According to r²SCAN, TiNb₃Al₈ [No. 123] has a cell volume per atom of 16.0 A^3/atom.